monoclinic Lu₂Sc₂N₂O₃ in Cm, #8 by DFT (PBEsol) → mean electronic relative permittivity 5.838, long-wavelength refractive index (mean over directions) 2.416
rhombohedral CaAl₄As₄Se in R3m, #160 by r2SCAN+D3(BJ) → mean electronic relative permittivity 7.487, long-wavelength refractive index (mean over directions) 2.736
cubic Na₂AuCl in Fm3̄m, #225 by EV93 → mean electronic relative permittivity 4.321, long-wavelength refractive index (mean over directions) 2.079, birefringence (extraordinary less ordinary index) 0.000
cubic Rb₂AgRhF₆ in Fm3̄m, #225, constrained to the Cs₂AgRhF₆ lattice by DFT (PBEsol) (remark: doubtful) → mean electronic relative permittivity 3.336, long-wavelength refractive index (mean over directions) 1.826
trigonal RaMgPH in P3m1, #156, +1% biaxial (0001) strain at constant perpendicular cell length by AK13 → mean electronic relative permittivity 5.584, long-wavelength refractive index (mean over directions) 2.363, birefringence (extraordinary less ordinary index) -0.077
trigonal ordered Ga₀.₅Al₀.₅P₀.₇₅As₀.₂₅ in P3m1, #156 by DFT (PBEsol) (remark: doubtful) → mean electronic relative permittivity 9.902, long-wavelength refractive index (mean over directions) 3.147
BaSnZr2O6 in Imm2 by DFT (PBEsol) → mean electronic relative permittivity 5.505, long-wavelength refractive index (mean over directions) 2.346, lowest optical phonon at the zone centre (negative if imaginary) 17.18 cm⁻¹
NaLiAu2Pb2Te4 in P2 by DFT (r2SCAN) → mean electronic relative permittivity 10.45, long-wavelength refractive index (mean over directions) 3.232
rock-salt lead telluride in Fm3̄m, #225 by DFT (PBEsol) (remark: doubtful) → mean electronic relative permittivity 29.96, long-wavelength refractive index (mean over directions) 5.473 [lab value: electronic permittivity 32.8, refractive index 5.66 (at 10000 nm, 300 K)]
cubic magnesium polonide (MgPo) in F4̄3m, #216 by SOGGA11 → mean electronic relative permittivity 5.832, long-wavelength refractive index (mean over directions) 2.415, birefringence (extraordinary less ordinary index) 0.000
monoclinic Mg₃HfZr₂N₆ in C2/m, #12 by DFT (PBEsol) → mean electronic relative permittivity 8.647, long-wavelength refractive index (mean over directions) 2.941
tetragonal ordered Hf₀.₅Ti₀.₅SiS₄ in I4̄m2, #119 by DFT (PBEsol) (remark: doubtful) → mean electronic relative permittivity 11.21, long-wavelength refractive index (mean over directions) 3.348
trigonal TlSiS₃ in P3̄1m, #162 by SOGGA (remark: doubtful) → mean electronic relative permittivity 9.828, long-wavelength refractive index (mean over directions) 3.135
triclinic CaMgTl₂Br₃Cl₃ in P1, #1 by DFT (r2SCAN) (remark: doubtful: the cells may differ in a second way, such as a distortion that only some of them made, so their differences needn't come from the stated change) → mean electronic relative permittivity 3.593
rhombohedral Zn₃InGaO₆ in R3m, #160 by DFT (PBEsol) (remark: doubtful) → mean electronic relative permittivity 4.731, long-wavelength refractive index (mean over directions) 2.175
cubic BeZn₃Te₄ in P4̄3m, #215, biaxial ε_∥ = -1.5%, (001) plane by DFT (r2SCAN) → mean electronic relative permittivity 7.591, long-wavelength refractive index (mean over directions) 2.755, birefringence (extraordinary less ordinary index) 0.034